crystal; system; theory; remark; result
4H-SiC; N_C-P_Si associate, lowest-energy configuration for each charge state; DD-r2SCAN; "the pair may not be bound; not checked against measurements"; "lowest principal value of the defect elastic dipole, q = +2, Fermi energy at the valence-band maximum (expansion positive) -13.2 eV; intermediate principal component of the defect elastic dipole in charge state +2, Fermi energy at the valence-band maximum, positive for a defect that expands the host -4.1 eV; most positive principal value of the elastic dipole tensor for charge state +2, Fermi level pinned at the VBM (positive for an expansive defect) -3.8 eV"
Ta(CH₃)₃Cl₂(ad) + Al(N(CH₃)₂)2(ad) → Ta(CH₃)₃Cl(ad) + Al(N(CH₃)₂)2Cl(ad) on Al₃Ta(110) (Al-terminated); -; harmonic transition-state theory on RPBE//rev-vdW-DF2; "an adsorbed state has a lower form, perhaps behind a barrier; the program warned about an electronic state; a lower minimum lies just before the saddle"; "log10(kf/s⁻¹) at 200 °C, per site at unit coverages 5.7; log10(kf/s⁻¹) at 300 °C, per site at unit coverages 6.3; log10(kf/s⁻¹) at 400 °C, per site at unit coverages 6.7"